interstitial H in amorphous In-Ga-Zn oxide (In:Ga:Zn = 10:1:1), 177-atom sample no. 6 / HSE06 hybrid DFT (remark: a learned potential made the glass; the activation energy is too high, to judge by measurements) / long-range migration barrier from the deepest site (charge +1) 1.45 eV
amorphous indium gallium zinc oxide with an atomic ratio of In:Ga:Zn = 1:3:2, Zn atom (neighbours O at 1.98, 2.07 and 2.14 Å; H at 1.86 Å; nearest metal Ga at 2.50 Å; 1.41 Å from the defect) at an O vacancy holding one H (charge -1; as H on metal; the missing O was bonded to 1 In, 1 Ga and 2 Zn; nearest metals Zn at 1.4 Å, Ga at 1.6 Å, Zn at 2.3 Å, In at 2.4 Å and Ga at 3.4 Å) / LAK on r²SCAN geometries (remark: such values missed their lab check; a learned potential made the glass; it may ionize in a larger cell; metals trap two of the electrons, and in HSE06 such forms are almost never as stable as charge +1; the sign means little, as η is near 1) / quadrupole coupling C_Q of ⁶⁷Zn 11.7 MHz / field-gradient asymmetry η 0.96
amorphous SiO2 with 4.1 OH per nm², reaction O-H* + GaMe3 → O-GaMe2* + CH4 (first ligand exchange), 1.45 nm² cell / r²SCAN+rVV10 (remark: one patch of a glass that a learned potential made) / length of the new Ga-O bond in the product 1.98 Å
HCl on fluorinated m-ZrO2(001) (7.5 bridging F/nm²), coverage 0.93 per nm², reacted: split into Cl (on Zr) and H (on O), 1 Cl-H bond opened / r²SCAN+rVV10 (remark: not checked against measurements) / reactive adsorption energy from the gas (negative if exothermic) -1.31 eV
bare W(110), reaction Ta(NMe2)5 → Ta(NMe2)4* + NMe2* (Ta(NMe2)5 = pentakis(dimethylamido)tantalum) at a full inhibitor layer of butanethiol (bound by BuSH → C4H9* + S* + ½ H2; 2.7 per nm²), 1.48 nm² cell, gas at 10 Pa / transition-state theory on optB88-vdW//r²SCAN+rVV10 (remark: not checked against measurements; an unconfirmed saddle; the inhibitors move aside, over an unknown barrier; with estimated vibrations) / Arrhenius activation energy of the reaction from the adsorbed state (250 °C) 1.63 eV / log10 of the rate constant of the reaction from the adsorbed state in s⁻¹ (250 °C) -6.1 / log10 of the forward rate per site in s⁻¹, ignoring the reverse reaction (250 °C) -11.6
clean Mo(110) surface, reaction MoCp2H2 → MoH(C5H5)2* + H* (MoCp2H2 = bis(cyclopentadienyl)dihydridomolybdenum) at a full inhibitor layer of bis(dimethylamino)dimethylsilane (bound by SiMe2(NMe2)2 → SiC6H17N2* + ½ H2; 2.0 per nm²), A = 1.54 nm² per cell / optB88-vdW//r²SCAN+rVV10 (remark: not checked against measurements; from a constrained structure, not a true saddle; the inhibitors move aside, over an unknown barrier; the top may be a constrained point on the way into the layer) / transition-state energy (relative to the separated reactants) 0.80 eV / shift of the transition-state energy by the inhibitor (inhibited less uninhibited surface, each at its best site) 3.55 eV
3-layer stack of GaS in AbbA CaaC AccA stacking, stacking listed bottom to top, anions in uppercase / HSE06-D3(BJ) on r²SCAN+rVV10 geometries (remark: not checked against measurements) / electrostatic potential step (vacuum above minus below) 7.0 mV / out-of-plane 2D polarization (positive upward) 0.062 pC/m
AlN(10-10) slab with 9.7 HF per nm² adsorbed on its originally bare surface, removal of one surface atom as NH3(g), surface area of 0.93 nm² per cell / HSE06//r²SCAN+rVV10 (remark: not checked against measurements; a rebuilt layer, which a real surface needn't reach; an upper bound) / removal energy (at the easiest site found, with any ligands taken from the surface) 1.37 eV
gas-phase reaction GeEt4 + HF → GeEt3F + C2H6 / ωB97M(2)//PBE0-D3(BJ) / reaction enthalpy at 298 K -96.3 kJ/mol
c-Ge (Fd-3m) at a substitutional Bi doping level of 2.0×10²⁰ cm⁻³ (atomic fraction 0.463%), periodic dopants in the neutral charge state, undoped r2SCAN lattice vectors, spin-orbit effects omitted, bottom of the conduction band taken at L / TASK on r²SCAN geometries (remark: the same calculation in HSE06 missed its lab check; the band edge that is followed isn't the host's outermost in this method) / calculated change in the band gap on doping (between the host-like band edges) -0.023 eV
beta-Ga2O3, substitutional Cr impurity at the Ga site, charge 0, spin 3/2, on the Ga site with 6 O at a mean 2.00 Å, about Cs symmetry, nucleus: Ga with 6 O at 1.94 to 2.09 Å, 3.04 Å from the atom with the most spin, mean of 2 alike / DD-PBE0 on HSE06 geometries / quadrupole coupling eQVzz/h of ⁶⁹Ga 11.2 MHz / net spin on the atom (in its Voronoi cell) 0.004 electrons
amorphous HfO2 with 6.7×10¹⁴ OH/cm², reaction [C4H9S]* + Hf(MeCp)2Me(OMe) → Me* + [C4H9S]Hf(MeCp)2(OMe) (Hf(MeCp)2Me(OMe) = methoxo(methyl)bis(methylcyclopentadienyl)hafnium) at a full inhibitor layer of butanethiol (bound by BuSH + OH* → C4H9S* + H2O; 3.3 per nm²), 10 Pa gas pressure, 1.19 nm² cell / transition-state theory on ωB97M-V//r²SCAN+rVV10 (remark: not checked against measurements; one patch of a glass that a learned potential made; with estimated vibrations) / Arrhenius activation energy of the reaction from the adsorbed state (250 °C) 1.59 eV / log10 of the rate constant of the reaction from the adsorbed state in s⁻¹ (250 °C) -4.8 / log10 of the reverse rate constant in s⁻¹ (250 °C) 8.9 / log10 of the reaction probability per collision (250 °C) -12.6
4H-SiC (P63mc) with Sn on 0.781% of the Si sites (3.8×10²⁰ cm⁻³), periodic array of neutral dopants, site beside 4 C (hexagonal), at the undoped r2SCAN lattice, site symmetry 3m, no spin-orbit coupling / r2SCAN meta-GGA (remark: not checked against measurements; another form is close in energy, and other methods may prefer it) / shift of the valence band edge on doping (aligned at the host's cores) 0.003 eV / spectral weight kept by the valence band edge 99 % / share of the valence band edge on Sn 0.9 % / shift of the conduction band edge on doping (aligned at the host's cores) 0.003 eV / spectral weight kept by the conduction band edge 99 % / share of the conduction band edge on Sn 0.8 %
aqueous-phase Ga–O bond scission by HF + H3O⁺ in the Ga2O3 model cluster GaF2(H2O)-OGa(OH)2(H2O), 1 M pre-complexed etchant, +3 explicit H2O, new metal-ligand bond forms first / r²SCAN-D4/SMD//B3LYP-D4 (remark: this method missed its lab check; the metal has fewer neighbors than in many solids, so may react far more easily than its film; the metal may hold too few waters; ωB97M-V's barriers on metals are below measured ones; forms with a further bridge, which can be much lower, were left out) / Gibbs energy barrier at 25 °C (largest rise from the reactants or any minimum reached first) 41.2 kJ/mol / log10 of the Eyring rate per bond in s⁻¹ (25 °C, 1 mol/L of preassociated etchant) 5.6
Mg/Zr co-doped zinc-blende AlN (8.33% Mg and 8.33% Zr, as fractions of cation sites), zero pressure, one Al40Mg4Zr4N48 SQS / HSE06 on r²SCAN+rVV10 geometries (remark: not checked against measurements) / highest filled level relative to the wurtzite phase's (aligned at the anions) 0.16 eV / lowest empty level relative to the wurtzite phase's (aligned at the anions) -0.31 eV
the aqueous cleavage of the Si-N bond of Si(NH2)2F-NHSiH3 (a cluster model of silicon nitride) by OH⁻, no further explicit waters, etchant at 1 mol/L, associative path / ωB97M-V/C-PCM//B3LYP-D4 (remark: this method missed its lab check; with so few waters the separated reactants lie too high, so the etchant seems too reactive; ωB97M-V's Si-N barriers are far below those from measured etch rates) / Gibbs energy barrier at 25 °C (largest rise from the reactants or any minimum reached first) 72.1 kJ/mol / log10 of the Eyring rate per bond in s⁻¹ (25 °C, 1 mol/L of etchant) 0.2
a Ga dangling bond (backed by three N) near the interface of SiO2 on the polar faces of GaN, 0.7 Å into the GaN from interface 1, the Ga face, (0001), of GaN against SiO2, total charge 0, reaction: Ga• + NH3 → Ga-NH2 + H / HSE06 hybrid DFT (remark: one path at one site in one model; the dangling bond's spin starts on another atom; the released atom ends up bonded, not free; not checked against measurements) / forward barrier 1.39 eV / reverse barrier 0.03 eV / reaction energy (final less initial state) 1.36 eV
the reaction TaI5* + AlI3* → AlI4* + TaI4* on Al-terminated Al3Ta(110) / r²SCAN+rVV10//rev-vdW-DF2 (remark: this method puts whole depositions too far uphill; a bond is so stretched that an adsorbate may be little more than its pieces) / reaction energy (each species adsorbed separately) -0.39 eV
Ru(0001) with one fcc-bound H atom per top-layer Ru atom, O atom (in HO2; bonded to H and O, and to Ru of the surface) of reacted O2 (turned into HO2 (with H from the slab, on Ru)), surface coverage 0.99 nm⁻² / RPBE ΔSCF on r²SCAN+rVV10 geometries (remark: not checked against measurements; other products may be lower) / core-level O 1s binding-energy shift (relative to O bonded to 2 H in gaseous H2O, after adding the adsorbate-free surface's work function) -2.89 eV
reaction Ru(tmm)* → Ru(CH2C(CH)CH2)* + H* on Al-terminated RuAl(100) precovered with 1.9 tmm per nm², 1.07 nm² cell, tmm: trimethylenemethane / r²SCAN+rVV10//rev-vdW-DF2 (remark: the same calculation in rev-vdW-DF2 missed its lab check on clean surfaces' barriers; the barrier may be too low, as DFT didn't follow the whole path) / activation barrier from the adsorbed reactant 1.82 eV / energy of the transition state less that on the clean surface, both relative to the gas -0.07 eV
Mo adatom on free-standing DV-graphene with 4 rim C atoms exchanged for N / RPBE on r²SCAN+rVV10 geometries (remark: the same calculation in r2SCAN+rVV10 missed its lab check) / binding energy (at its deepest site, against the free atom, positive if bound) 5.28 eV / energy relative to the free atom (at the transition state for passing through) -4.69 eV / energy relative to an adatom on the pristine sheet (at its deepest site) -5.46 eV / energy relative to an adatom on the pristine sheet (at the transition state for passing through) -4.87 eV
Si vacancy near the interface of nitrided SiO2 on 4H-SiC(11-20), d = 2.2 Å into 4H-SiC from interface 1 / HSE06 hybrid DFT (remark: one site in one model; a nearby site is lower; a lower state of another sort isn't counted; this method missed its lab check) / transition level above valence band of 4H-SiC (-2/-3) 2.94 eV
C in Fd-3m, O on C's site, charge -2, no free-carrier scattering, 1e20 defects/cm³ / PBEsol (partly with r²SCAN force constants) + T-matrix and Boltzmann transport (remark: the same calculation in r2SCAN missed its lab check on dopants that give free carriers; from a small supercell, whose images affect the defect strongly) / lattice thermal conductivity at 300 K (free paths limited by boundaries to 20 nm) 62.5 W/(m K) / lattice thermal conductivity at 300 K (free paths limited by boundaries to 100 nm) 161 W/(m K) / lattice thermal conductivity at 300 K (free paths limited by boundaries to 1000 nm) 313 W/(m K)
otherwise H-terminated Si(001)-(2×1) with rebonded SB steps, reaction SiCl4(g) → SiCl3* + Cl* (dissociative adsorption) at the two atoms of the upper terrace's last dimer (bare Si and bare Si), A = 4.73 nm² per surface cell / transition-state theory on RPBE//r²SCAN+rVV10 (remark: r2SCAN+rVV10 missed its lab check on barriers; a barrierless path may exist) / log10 of the rate of crossing the barrier in s⁻¹ (from the gas at 1 Torr, per free site, 400 °C) -3.7 / log10 of the rate of crossing the barrier in s⁻¹ (from the gas at 1 Torr, per free site, 600 °C) -2.4 / log10 of the rate of crossing the barrier in s⁻¹ (from the gas at 1 Torr, per free site, 800 °C) -1.5 / log10 of the rate of crossing the barrier in s⁻¹ (from the gas at 1 Torr, per free site, 1000 °C) -0.9